Simulation summary

| compound | symmetry | case | theory | remark | result | experiment |
|---|---|---|---|---|---|---|
| Pb₂TiNbO₆ | P4/mmm, No. 123 | -3% [110] uniaxial strain | MACE-MPA-0 (machine-learned potential) | - | E(ε) − E(0) 6.477 meV/atom; applied uniaxial stress (σ > 0 for tension) -5.251 GPa | - |
| Au₅CuSn₂ | Pmm2, No. 25 | - | PBE | - | density of states within about 0.2 eV of the Fermi energy 0.295 states/eV per atom | - |
| ScTaO₄ | P-4m2, No. 115 | pressure: 5 GPa | PBE | - | harmonic mean of the directional hole effective masses 1.131 mₑ | - |
| Sc₂Ge₂Te₅ | P-3m1, No. 164 | +0.5% isotropic strain within the (11-20) plane | rev-vdW-DF2 | doubtful | average electron effective mass 0.49 mₑ | - |
| CsO₃Cl | Pnma, No. 62 | +3.6% isotropic strain within the (001) plane | HSE06@PBE | - | computed direct band gap 7.303 eV | - |
| HfS₃ | P2₁/m, No. 11 | -2% [001] uniaxial strain | PBE+D3(BJ) | - | E(ε) − E(0) 1.534 meV/atom; applied uniaxial stress (σ > 0 for tension) -1.181 GPa | - |
| TaVO5 | Pmn21 | +0.8% biaxial strain in the (010) plane | PBE | - | lattice constant a 3.786 Å; length of lattice vector b 3.949 Å; cell parameter along the c axis 12.58 Å; crystal density 5.508 g cm⁻³; average nearest-neighbor distance 1.796 Å; shortest O–X distance (X in the first shell) 1.602 Å | - |
| Sr3CdF8 | Pm-3m | - | PBE | - | V/N 16.0 A^3/atom | - |
| TiNbO₄ | I-4m2, No. 119 | under uniaxial strain of +1.5% in the [100] direction, other dimensions fixed | PBE | - | average nearest-neighbor distance 2.012 Å; shortest Nb–X distance (X in the first shell) 2.006 Å; maximum distance from Nb to its first-shell neighbors 2.045 Å | - |
| MgPbO₂ | - | free-standing 2D crystal, in-plane εxx = εyy = -1.5% | PBE+D3 | doubtful | electron affinity (EA) 1.10 eV | - |
| GeSi₂N₄ | I-42d, No. 122 | - | PBE | without LO-TO splitting | maximum zone-center phonon frequency (no LO-TO splitting) 905 cm⁻¹ | - |
| In2CN | R-3m | - | PBE | - | C13 81.43 GPa; C33 248.1 GPa; C44 67.72 GPa; Hill-averaged Poisson ratio 0.278; polycrystalline P-wave velocity 5.460 km s⁻¹; polycrystalline transverse sound velocity 3.027 km s⁻¹ | - |
| CoNi2Si6 | P-3m1 | +6.75% shear strain between [1-100] and [0001] | PBE | - | average nearest-neighbor distance 2.311 Å; shortest Co–X distance (X in the first shell) 2.302 Å; maximum distance from Co to its first-shell neighbors 2.348 Å | - |
| Y₂OTe₂ | P-6m2, No. 187 | +2% [0001] uniaxial strain | r2SCAN | - | lattice constant a 3.994 Å; cell parameter along the c axis 10.21 Å; crystal density 5.284 g cm⁻³; average nearest-neighbor distance 2.740 Å; shortest Te–X distance (X in the first shell) 3.030 Å; maximum distance from Te to its first-shell neighbors 3.142 Å | - |
| Pt₄Ni₄Ge₃V₅ | Pm, No. 6 | - | PBEsol | - | V/N 13.1 A^3/atom | - |
| Pt₃Au | Pm-3m, No. 221 | keeping the Fe₃Au lattice | PET-OMat-S (machine-learned potential) | - | GH 109.7 GPa; E_Hill 308.5 GPa; C11 614.5 GPa; C12 514.8 GPa; C44 184.6 GPa; Hill-averaged Poisson ratio 0.406 | - |
| Sn2GeSi5 | Cm | - | LDA | - | frequency of the lowest Γ-point optical mode (negative values denote imaginary frequencies) 68.73 cm⁻¹ | - |
| Hf2Zr5N7 | R-3m | -0.75% biaxial strain in the (0001) plane | PBE | - | V/N 11.9 A^3/atom | - |
| Pd₂Zn | Cmcm, No. 63 | pressure: 8 GPa | MACE-MPA-0 (machine-learned potential) | - | V/N 14.2 A^3/atom | - |
| Al₄TeSe₂S | P3m1, No. 156 | +0.75% isotropic strain within the (0001) plane | PBE+D3(BJ) | - | lattice constant a 3.799 Å; cell parameter along the c axis 16.23 Å; crystal density 3.482 g cm⁻³; average nearest-neighbor distance 2.479 Å; shortest Te–X distance (X in the first shell) 2.610 Å; maximum distance from Te to its first-shell neighbors 2.610 Å | - |
| W₂Mo₂BP | P2₁, No. 4 | +1.5% [100] uniaxial strain | PET-MAD-S 1.6 (machine-learned potential) | - | E(ε) − E(0) 3.564 meV/atom; applied uniaxial stress (σ > 0 for tension) 5.318 GPa | - |
| Ba₃ZrSn₂O₉ | P-3m1, No. 164 | - | rigid-ion Morse (force field) | - | V/N 14.3 A^3/atom | - |
| LiLaTi₂O₆ | I-42m, No. 121 | pressure: 3 GPa | RPBE | - | V/N 11.5 A^3/atom | - |
| NbWSe₄ | - | free-standing 2D crystal | PBE | - | work function φ 5.40 eV | - |
| BaPbZrSnO₆ | P4mm, No. 99 | - | SevenNet-0 (machine-learned potential) | - | frequency of the lowest Γ-point optical mode (negative values denote imaginary frequencies) -63.84 cm⁻¹ | - |
| SnO₂ | P-3m1, No. 164 | - | HSE06 | - | computed direct band gap 2.958 eV | SnO2 (rutile, P42/mnm): band gap = 3.5 eV |
| AlSb | - | free-standing 2D crystal, -1.5% in-plane uniaxial strain perpendicular to the shortest lattice vector | LDA (VWN) | - | density of states within about 0.2 eV of the Fermi energy 0.481 states/eV per atom | - |
| Ge3Se2O4 | C2 | - | LDA | - | average electron effective mass 0.30 mₑ | - |
| 8H-ZnS | - | +3% [0001] uniaxial strain | PBE | - | mean lateral strain ε_lat -0.642 % | - |
| ScCu₂InO₄ | P-3m1, No. 164 | - | HSE06 | - | computed direct band gap 2.880 eV | - |
| La₃LiAu₂O₆ | C2/m, No. 12 | - | MACE-MPA-0 (machine-learned potential) | without LO-TO splitting | maximum zone-center phonon frequency (no LO-TO splitting) 597 cm⁻¹ | - |
| GaAl₃As₄ | Pm, No. 6 | - | HSE06@PBE | - | computed band gap Eg 1.75 eV | Ga0.25Al0.75As (alloy, F-43m): band gap = 2.0 eV (300 K, indirect, Schottky barrier photoresponse) |